With r²SCAN, we obtain for a F_i center in MnNi4 [I4/m, No. 87] an interstitial fluorine binding energy of -0.38 eV, a ΔV on adding one F atom of 15.5 Å³ and a change in total magnetic moment of the cell on adding one F atom of 1.07 μ_B.

With r²SCAN, we obtain for a F_i center in Ti2CN [R-3m, No. 166] an interstitial fluorine binding energy of -1.74 eV, a ΔV on adding one F atom of 12.8 Å³ and a change in total magnetic moment of the cell on adding one F atom of 0.00 μ_B.

Calculations on a F_i center in EuMgPd [Pnma, No. 62] with r²SCAN yield an interstitial fluorine binding energy of 4.75 eV, a ΔV on adding one F atom of 10.0 Å³ and a change in total magnetic moment of the cell on adding one F atom of -0.22 μ_B.

Calculations on a F_i center in Fe7Pt6 [R-3m, No. 166] with r²SCAN yield an interstitial fluorine binding energy of -0.38 eV, a ΔV on adding one F atom of 18.1 Å³ and a change in total magnetic moment of the cell on adding one F atom of 2.11 μ_B.